Calculated properties

Crystal & Symmetry & System & Functional & Remark & Result \\
\hline
gaseous SbFCl⁻ & - & singlet, anion of: chlorofluoroantimony & ωB97X-D3(BJ) & a ground state's spin is unsure & q_Hirshfeld(Sb) -0.27 e; q_Hirshfeld(F) -0.35 e; q_Hirshfeld(Cl) -0.38 e \\
SiO2 (amorphous, 4.1 surface OH per nm²) & - & Al atom (in AlCl; bonded to Cl, and to 3 O of the surface) of the adsorbed product of the step O-H* + O-AlMeCl* → (O)2AlCl* + CH4 (earlier: AlMe2Cl monomer binds at O-H and loses Me as CH4), θ = 0.69 nm⁻² & PBEsol ΔSCF on r2SCAN+rVV10 geometries & not checked against measurements; one small patch, and a learned potential made the glass; the surface is metastable, as it has a lower form; the product may have lower forms & Al 2p3/2 binding energy shift relative to Al bonded to 2 C and Cl in gas-phase AlMe2Cl 0.34 eV \\
In-Ga-Zn oxide (amorphous, 5:1:6 metal atomic ratio) & - & O atom (bonded to 1 In and 3 Zn at 1.98 to 2.15 Å), quenched sample no. 2, free of defects & HSE06 on r2SCAN geometries & such values missed their lab check; a learned potential made the glass & ¹⁷O QCC (C_Q) 1.11 MHz \\
alpha-GeSe & Pnma & interstitial Ni & HSE06 & a lower state may be missing; this method missed its lab check on levels & emission FWHM at 300 K for hole capture in charge state 0 0.33 eV \\